| Compound | System | Theory | ⟨d(Si–N)⟩ over 4 N neighbors of the defect Si [Å] |
|---|---|---|---|
| Al1 N1 | silicon–magnesium defect pair (Si$_{Al}$–Mg$_{Al}$), charge +1, C1 symmetry | HSE06 at r²SCAN's lattice | 1.769 |